Simulation summary

1. non-crystalline HfAl2O5, one N2 molecule: PBE0-D3(BJ) on r2SCAN+rVV10 geometries (remark: not checked against measurements; a learned potential made the glass; for the intact gas, which may also react with the glass; in some cells counted from a lower form of the glass, or the gas is partly an ion, which semilocal DFT favours, or one of the path's saddles is unconfirmed, so the barrier may be too low, or a lower path may be missing, or the gas reacts beyond the saddle) barrier to diffusion (highest point of the easiest path through the glass, relative to the lowest site, median over 5 cells) 3.75 eV
2. non-crystalline Y2O3, one triplet O2 molecule, bottleneck geometry for a single cell: centre to nearest atom of the empty glass 1.78 Å, shortest guest–glass separation O···O 2.12 Å: r2SCAN+rVV10 (remark: not checked against measurements; a learned potential made the glass; bonds of the glass change; the search can miss sites where the gas takes an electron or reacts; for the intact gas, which may also react with the glass; the gas reacts beyond the saddle; the gas is partly an ion, which semilocal DFT favours; some of the gas's spin passes to the glass; a lower path may be missing; counted from a lower form of the glass; the top is approximate, as no saddle converged) barrier to diffusion (highest point of the easiest path through the glass, relative to the lowest site) 2.83 eV